Simulation summary

ordered BaSe1.5S0.5 (No. 1) by HSE06+SOC → undoped Seebeck coefficient at 900 K -786 uV/K
CdZnCo2F8 (No. 65) by r2SCAN+U → √⟨u_a²⟩ of Co at 298 K 0.092 Å, root-mean-square displacement of cobalt atoms along b at 298 K 0.094 Å, u_rms,∥c(Co, 298 K) 0.076 Å, √⟨u_a²⟩ of F at 298 K 0.137 Å, root-mean-square displacement of fluorine atoms along b at 298 K 0.130 Å, u_rms,∥c(F, 298 K) 0.097 Å
gamma′-GaSe (R-3m) by HSE06 hybrid DFT → ε_inf 6.63, refr. index 2.58, Δn 0.319, sub-gap reflectivity R 0.194, electronic polarizability volume 7.66 Å³ per formula unit [expt.: GaSe (phase not stated): electronic permittivity 6.55, refractive index 2.94 (at 589 nm), size of the birefringence 0.373 (single crystal, negative uniaxial)]
MgCo3MnO8 (No. 5), calculated at 600 K by r2SCAN+U → cubic-to-harmonic force ratio in percent at classical thermal displacements 19, percentage contribution of four-phonon processes to the scattering of heat-carrying phonons 14, coherence contribution to lattice thermal conductivity in percent 7
CaSc2O4 (No. 62) by r2SCAN meta-GGA → ε_inf 4.22, vibrational part of the static dielectric constant 15.9, refr. index 2.05, Δn 0.074, sub-gap reflectivity R 0.119, electronic polarizability volume 10.1 Å³ per formula unit
BiCuSCl2 (No. 63), electron transport by r2SCAN+SOC (remark: The undoped crystal's own electrons and holes change the coefficient by 10 μV/K or more up to 10¹⁹ per cm³ at 600 K and up to 10²⁰ at 900 K, and the second set's often at heavier doping and lower temperature too. Those values hang on the gap, and on giving electrons and holes the same relaxation time. r2SCAN usually makes a gap too narrow. HSE06 gives these bands a gap of 1.26 eV) → peak τ-scaled power factor σS²/τ at room temperature 8.8 ×10¹⁰ W/(m K² s), peak τ-scaled power factor σS²/τ at 600 K 18 ×10¹⁰ W/(m K² s), peak τ-scaled power factor σS²/τ at 900 K 25 ×10¹⁰ W/(m K² s)
Au3P11 (No. 8) by r2SCAN meta-GGA → index of refraction for b-polarized light 3.704, refractive index na (E ∥ a) 3.731, nz 3.762
BaAs2 (No. 7) by r2SCAN+rVV10 (remark: without LO-TO splitting) → ω_max(Γ) 246 cm-1
Y6NiSi2S14 (No. 143), calculated at 300 K by r2SCAN meta-GGA → frequency at 50% cumulative lattice thermal conductivity for 100 nm grains 51 cm-1, frequency at 90% cumulative lattice thermal conductivity for 100 nm grains 116 cm-1
Ba2Fe2OS2F2 (No. 139) by r2SCAN meta-GGA → average Ba vibrational frequency ωav 105 cm-1, average Fe vibrational frequency ωav 150 cm-1, average O vibrational frequency ωav 338 cm-1, average S vibrational frequency ωav 206 cm-1, average F vibrational frequency ωav 242 cm-1
Sr3Ga3Ge2SbO14 (P321), at 300 K by r2SCAN meta-GGA → κL along a 1.6 W m⁻¹ K⁻¹, b-axis lattice thermal conductivity 1.6 W m⁻¹ K⁻¹, LTC along the c-axis 2.4 W m⁻¹ K⁻¹
BaCaMgP2 (No. 36) by r2SCAN and r2SCAN+rVV10 → largest linear electro-optic coefficient 4.42 pm/V, maximum n³r 89.0 pm/V, max. EO figure of merit n³r/εr (εr parallel to the field) 5.11 pm/V